Computed values

1. C2H4 on fluorinated monoclinic HfO2(-111) with 18.3 F/nm², not dissociated, surface concentration 0.76E14 cm-2: r²SCAN+rVV10 (remark: the surface is metastable, as it has a lower form) shortest nonbonded C···Hf distance between adsorbate C and surface Hf 3.33 angstrom, largest-magnitude change in C-C bond length on adsorption (signed) 0.007 angstrom, largest change in d(C–H) from the free to the adsorbed molecule 0.002 angstrom
2. shorted KNbO3 FeCAP (P4mm phase, (001) orientation) with NbO2-terminated SrNbO3(001) on both sides, 17 cation planes thick, ending in KO, cubic perovskite SrNbO3 strained to fit the film, abrupt single-domain model, polarity named as it started: r²SCAN+rVV10 (remark: not checked against measurements; the film lost most of its polarization as it relaxed; sensitive to the k-mesh; carriers spilled into the film in r2SCAN+rVV10, so barriers and fields reflect a pinned band edge, not the interface; rough, as the potential in the film isn't linear) electric displacement field at the center of the film 8.5 μC/cm2
3. amorphous phase of In-Ga-Zn-O with 4:1:1 cation stoichiometry, In atom (bonded to 6 O; 2.73 Å from the defect) at interstitial H (charge -1; as a hydroxyl; nearest metals Ga at 2.5 Å, Zn at 2.7 Å, In at 2.7 Å, Zn at 3.1 Å and In at 3.2 Å): r2SCAN (remark: such values missed their lab check, which had only other elements; a learned potential made the glass; it may ionize in a larger cell; metals trap two of the electrons, and in HSE06 such forms are almost never as stable as charge +1) C_Q(¹¹⁵In) -267 MHz, asymmetry ηQ of the quadrupole coupling tensor 0.45
4. Ru(hfac)2(CO)2 adsorbed on Ru(0001), hfac: hexafluoroacetylacetonate: rev-vdW-DF2 (remark: this method missed its lab check on binding energies) ΔG of adsorption at 200 °C and a pressure of 10 Pa, harmonic adsorbate model -1.75 eV, ΔG of adsorption at 300 °C and a pressure of 10 Pa, harmonic adsorbate model -1.40 eV, ΔG of adsorption at 400 °C and a pressure of 10 Pa, harmonic adsorbate model -1.05 eV
5. a shorted capacitor of polar (Pca21) Hf0.5Zr0.5O2 (111) between Ru(0001) electrodes, 6 cation planes thick, ordered alloy, hcp Ru strained to fit the film, abrupt single-domain model, polarization counted from cubic fluorite, with 1/2 H added for each outermost cation at its top interface, polarized away from the top interface: RPBE on r²SCAN+rVV10 geometries (remark: not checked against measurements) out-of-plane electric field Ez inside the film (negative if antiparallel to P) 0.8 MV/cm
6. entrance-channel complex of MoOF4(g) + Si(OH)2(OSiH3)2(g) → Mo(OSi(OH)(OSiH3)2)(OH)F4(g), singlet; second reactant: a molecular model of a geminal silanol; surface modeled: silica: ωB97X-D3(BJ) r_H–O (bond cleaved in the reaction) 0.97 angstrom, hydrogen-oxygen bond order from Mayer analysis for the bond that the reaction breaks 0.91, separation of the molybdenum and oxygen atoms between which the reaction forms a bond 2.17 angstrom, Mo–O Mayer BO (bond made in the reaction) 0.37, separation of the hydrogen and oxygen atoms between which the reaction forms a bond 2.51 angstrom, H–O Mayer BO (bond made in the reaction) 0.00
7. bare amorphous InGaZnO4, surface O atom (bonded to Ga, and to Si of the adsorbate; 0.3 Å above the adsorbate-free surface's top heavy atom) beside reacted SiH(NMe2)3 (split into C6H18N3Si (on O and Zn) and H (on Ga)), coverage 0.86 per nm²: r²SCAN ΔSCF on r²SCAN+rVV10 geometries (remark: its lab check passed, but had no case like this; one small patch, and a learned potential made the glass; other products may be lower) BE(O 1s) relative to E_vac of the surface prior to adsorption (single-line experimental calibration) 536.91 eV, O 1s binding energy shift relative to the substrate peak 0.87 eV, initial-state contribution to the O 1s core-level shift relative to the substrate peak -0.10 eV, final-state term of ΔEB(O 1s) relative to the substrate peak 0.97 eV
8. paratellurite (tellurium dioxide), substitutional F impurity at the O site (F(O)): r²SCAN with HSE06 band edges (remark: such peaks were too low in GaN; this method missed its lab check on levels) peak photon energy emitted if hole capture by the -1 charge state is radiative 1.79 eV
9. hydroxyl-terminated α-Al2O3(0001) at a bridging OH coverage of 15.3 nm⁻², Si atom (in C2H7OSi; bonded to O and 2 C, and to O of the surface) of the adsorbed product of the step O-SiMe2(NMe2)* + H2O → O-SiMe2(OH)* + HNMe2 (earlier: SiMe2(NMe2)2 binds at O-H and loses NMe2 as HNMe2), adsorbate coverage of 0.73 per nm²: HSE06 ΔSCF on r²SCAN+rVV10 geometries (remark: its lab check passed, but had no case like this; the product may have lower forms) BE(Si 2p3/2) relative to E_vac of the surface prior to adsorption (single-line experimental calibration) 105.46 eV
10. amorphous Si3N4, surface groups: 4.3 NH2/nm² + 4.3 NH/nm², reaction [C4H8O]* + Ru(PhEt)(Et-chd) → [C4H8O]Ru(PhEt)* + Et-chd (Ru(PhEt)(Et-chd) = (1-ethyl-1,4-cyclohexadiene)(ethylbenzene)ruthenium) at a full inhibitor layer of butanal (bound by butanal → C4H8O*; 0.9 per nm²), surface cell area 1.16 nm², p = 10 Pa: transition-state theory on optB88-vdW//r²SCAN+rVV10 (remark: not checked against measurements; a spectator ligand has slipped on or left its metal; from a constrained structure, not a true saddle; its edge-sharing tetrahedra may be unusually reactive; one patch of a glass that a learned potential made; the constraint may raise the top; the slab has a lower form; with estimated vibrations) decadic logarithm of the rate coefficient in s⁻¹ for reaction out of the adsorbed state at 250 °C -19.1
11. reaction Al(CH3CH(CH2)CH3)2(acac)* → Al(CH3CH(CH2)CH3)2* + acac* on Al-terminated θ-CuAl2(001), acac: acetylacetonate: harmonic transition-state theory on rev-vdW-DF2 (remark: this method missed its lab check on barriers; the surface itself rearranges; DFT didn't follow the whole path) log10 kb (s⁻¹ per site, unit coverages) at 300 °C 1.9
12. dissociative attachment process e + OsO2F → F + OsO2⁻ in the gas phase: CCSD(T)//ωB97X-D3(BJ) (remark: not checked against measurements; some of this molecule's thresholds have a large triples correction) 0 K thermochemical threshold energy 2.06 eV
13. the gas-phase dissociation 1,2,4,5-C6H2F4⁺ → C6HF4 (SMILES Fc1[c]c(F)c(F)cc1F) + H⁺, parent molecule: 1,2,4,5-tetrafluorobenzene: ωB97M-V//ωB97X-D3(BJ) (remark: not checked against measurements) energy change on dissociation at 0 K 9.40 eV
14. reaction HfCl2(g) + e⁻ → HfCl⁺(g) + Cl(g) + 2e⁻: r²SCAN-D4//ωB97X-D3(BJ) (remark: not checked against measurements) 0 K thermochemical threshold energy 12.23 eV
15. aq. HO2⁻ oxidation of GeHF2-SiH3 (Ge-Si bond, cluster model for SiGe), 3 additional explicit water molecules, 1 M etchant, stepwise oxidation: ωB97M-V/SMD//B3LYP-D4 (remark: this method missed its lab check) electronic energy of the pre-reaction complex with respect to the separated reactants -42.4 kJ mol⁻¹, first-intermediate (adduct) electronic energy relative to the free reactants -94.3 kJ mol⁻¹, electronic energy of the second transition state relative to the separated reactants (Si-O forms, Ge-Si breaks and Ge-O breaks) -46.0 kJ/mol, electronic energy of the second intermediate relative to the separated reactants (with the bond broken and nothing in its place) -123.4 kJ/mol, electronic energy of the third transition state relative to the separated reactants (Ge-O forms and O-O breaks) -62.4 kJ/mol, electronic energy change from the isolated reactants to the product complex -579.6 kJ mol⁻¹
16. vacancy-compensated Er-doped Pca2₁ HfO2, Er on 6.25% of cation sites and vacancies on 1.56% of O sites, biaxially strained (+2%) (111) film, one Hf30Er2O63 special quasi-random supercell, monodomain state, direction 1 the long axis and direction 3 the polar axis, with P measured from fluorite: r²SCAN+rVV10 (remark: not checked against measurements) elastic stiffness constant C44 84 GPa, elastic stiffness constant C55 62 GPa, elastic stiffness constant C66 106 GPa
17. zinc oxide, O vacancy paired with a substitutional Ag impurity at the Zn site (V(O)–Ag(Zn)), charge -1, atom: O with 3 Zn at 1.93 to 1.94 Å and 1 Ag at 2.36 Å, 2.4 Å from the defect: PBEsol ΔSCF on r²SCAN geometries (remark: such values missed their lab check) O 1s BE shift vs. pristine crystal -1.00 eV
18. germanium, interstitial O atom paired with S at a substitutional site (O(i)–S(Ge)), experimental lattice constants, q = +2: r2SCAN (remark: such values missed their lab check; one k-point can split like atoms by about 0.3 eV) Ge 2p binding energy shift from the defect-free crystal in the initial-state approximation, for one atom 3.6 Å from the defect centre (highest value of 3 site types at this distance) 1.04 eV, initial-state Ge 2p core-level binding-energy shift relative to the perfect crystal, averaged over 2 atoms 4.0 Å from the defect center 0.17 eV, initial-state ΔBE(Ge 2p) vs. defect-free crystal (single atom at r = 4.7 Å from defect center) 0.43 eV, initial-state Ge 2p core-level binding-energy shift relative to the perfect crystal, averaged over 2 atoms 4.8 Å from the defect center 0.46 eV, initial-state ΔBE(Ge 2p) vs. defect-free crystal (single atom at r = 5.0 Å from defect center) 0.24 eV, initial-state ΔBE(Ge 2p) vs. defect-free crystal (single atom at r = 5.3 Å from defect center) 0.38 eV
19. F in place of one Si atom 0.5 Å below the Si/Ti-terminated C54-TiSi2(131) surface, axes a < b < c: rev-vdW-DF2 (remark: metastable, as the impurity lies over 1 eV lower away from the site) F height above the topmost atoms of the clean surface -0.40 angstrom, shift of F from its lattice site 0.66 angstrom, F–Ti NN distance 2.08 angstrom, q_Bader(F) -0.79 e, maximum host-atom displacement 0.35 angstrom
20. amorphous phase of In-Ga-Zn-O with 2:3:1 cation stoichiometry, O atom (bonded to 2 Ga and 1 Zn; 2.83 Å from the defect) at interstitial H (charge +1; as a hydroxyl; nearest metals Ga at 2.4 Å, Ga at 2.5 Å, Ga at 2.8 Å, Ga at 2.8 Å and In at 3.2 Å): r2SCAN (remark: such values missed their lab check; a learned potential made the glass) oxygen-17 quadrupolar coupling C_Q 6.39 MHz, asymmetry ηQ of the quadrupole coupling tensor 0.23
21. the gas-phase dissociation Hf(NH2)3(NMe2) → Hf(NH2)3 + NMe2: ωB97M-V//ωB97X-D3(BJ) (remark: not checked against measurements) bond dissociation energy at 0 K 4.07 eV
22. HfH⁺ formation from gaseous HfH2⁺ by neutral loss of H: ωB97M-V//ωB97X-D3(BJ) (remark: not checked against measurements; spin-contaminated) energy change on dissociation at 0 K 2.59 eV
23. Ta4N3 (space group I4/mmm, no. 139), Mo diffusion via vacancies, ordered alloy, substitutional on Ta sites and paired with V_Ta, chemical-potential limits at the pure elements or where vacancies form spontaneously, no competing phases considered: r2SCAN (remark: this method missed its lab check; diffusion in real samples may be far faster) Ta-rich activation energy for diffusion via equilibrium vacancies 4.88 eV, N-rich activation energy for diffusion via equilibrium vacancies 4.60 eV
24. N_O defect in a-In-Ga-Zn-O with a cation ratio of In:Ga:Zn = 10:1:1, Fermi level at the conduction band edge, reference states ½N2 and ½O2, oxygen site with original nearest neighbors Zn (2.03 Å) and In (2.13, 2.16, 2.37 Å): HSE06 (relaxed in HSE06) (remark: a learned potential made the glass; not checked against measurements, and a related check on crystals missed; one site in one model; includes a lasting rearrangement of the glass) charged-state formation energy (q = +1) 4.83 eV
25. the aqueous cleavage of the Si-N bond of SiF3-N(SiH3)2 (a cluster model of silicon nitride) by water (helped by ethylenediamine), 3 further explicit waters, etchant at 1 mol/L, associative path: PBE0-D3(BJ)/SMD//B3LYP-D4 (remark: this method missed its lab check; in ωB97M-V/SMD it lies below a neighboring minimum, so is no barrier from that side) ΔG‡ of TS2 (2 H transfers) measured from the separated reactants at 25 °C -4.2 kJ mol⁻¹
26. tmeda adsorbed on Co/Si-terminated CoSi(100) precovered with 15.4 Si per nm², 1.56 nm² cell, tmeda: tetramethylethylenediamine: rev-vdW-DF2 (remark: the surface itself rearranges; an adsorbed state may be short-lived; the layer is metastable) shortest interfacial N–Si bond, adsorbate N to surface Si 2.18 angstrom, longest C–N bond in the adsorbed species 1.49 angstrom, C–C bond length in the adsorbate 1.53 angstrom
27. In occupying a single Ru vacancy in CsCl-type RuSi, 2.2 Å below the mixed Ru–Si termination of the (110) surface: r²SCAN+rVV10 on rescaled rev-vdW-DF2 geometries (remark: the same calculation in rev-vdW-DF2 missed its lab check on pure metals) substitutional incorporation energy (In source: gaseous InH3 minus 3/2 H2, Ru sink: crystalline Ru) 1.69 eV, ΔE_seg (this site minus the equivalent site at 4.2 Å depth) -1.07 eV
28. bare W(110) versus amorphous Si3N4 with 4.3 NH2 and 4.3 NH per nm², initial uptake of bis(ethylbenzene)molybdenum after the inhibitor aniline (100 Pa; a full layer wherever it stays), precursor gas at 10 Pa: transition-state theory on optB88-vdW//r²SCAN+rVV10 (no better than guessing on published processes) (remark: r2SCAN+rVV10 missed its lab check on sticking probabilities; first steps on ideal surfaces, not a film's selectivity; one patch of a glass that a learned potential made; the slab has a lower form; this approach missed its lab check on selectivity; uptake on Si3N4 is rough; uptake on W(110) may be too high) log10 of the relative uptake rate on W(110) versus Si3N4 at 150 °C 14.7, log10 of the relative uptake rate on W(110) versus Si3N4 at 250 °C 13.2, log10 of the relative uptake rate on W(110) versus Si3N4 at 350 °C 12.2
29. aqueous [CuF3]²⁻, distorted T-shaped, singlet: B3LYP-D4/C-PCM with no outer waters highest vibrational wavenumber in the harmonic approximation 467 cm-1
30. benzene adsorbed on amorphous SiO2 with 4.1 OH per nm², not dissociated, surface concentration 0.69E14 cm-2: rev-vdW-DF2//r²SCAN+rVV10 (remark: the same calculation in r2SCAN+rVV10 missed its lab check; one small patch, and a learned potential made the glass; the surface is metastable, as it has a lower form) adsorption energy E_ads (negative = exothermic) -0.61 eV
31. reaction 13/6 [Al(N(CH3)2)3]2(g) + TiBr4(g) → Al3Ti(s) + 4/3 AlBr3(g) + 13 CH3NCH2(g) + 13/2 H2(g): RPBE//rev-vdW-DF2 (remark: this method missed its lab check, putting depositions too far uphill) reaction energy from total electronic energies 16.32 eV, Gibbs free energy change at 200 °C for gaseous reactants and products each at 1 bar 0.68 eV, Gibbs free energy change at 300 °C for gaseous reactants and products each at 1 bar -2.07 eV, Gibbs free energy change at 400 °C for gaseous reactants and products each at 1 bar -4.82 eV
32. amorphous In-Ga mixed oxide with a molar In-to-Ga ratio of 3:1, O atom (bonded to 3 In and 1 Ga at 1.82 to 2.48 Å), quenched sample no. 4, free of defects: LAK on r²SCAN geometries (remark: such values missed their lab check; a learned potential made the glass) oxygen-17 quadrupolar coupling C_Q -3.23 MHz